r2SCAN predicts that the Ni2TiGe(110) surface (Fm-3m, cubic) (remark: on (110), with the saddle 0.52 eV below the gas) has a DFT-r2SCAN reaction barrier for NH3 dissociation starting from the free molecule and clean surface of 0.00 eV. r2SCAN predicts that the SrCu4Si(110) surface (Cmmm, orthorhombic) (remark: on the SrCu side of (110), with the saddle 0.02 eV below the gas) has a DFT-r2SCAN reaction barrier for NH3 dissociation starting from the free molecule and clean surface of 0.00 eV. r2SCAN gives the C15 HfNi2(311) surface (Fd-3m, cubic) (remark: on (311), with the saddle 0.75 eV below the gas) a DFT-r2SCAN reaction barrier for NH3 dissociation starting from the free molecule and clean surface of 0.00 eV. r2SCAN gives the Nd4Ni3Ga(001) surface (Pmm2, orthorhombic) (remark: on the first side of (001), with the saddle 0.09 eV below the gas) a DFT-r2SCAN reaction barrier for NH3 dissociation starting from the free molecule and clean surface of 0.00 eV.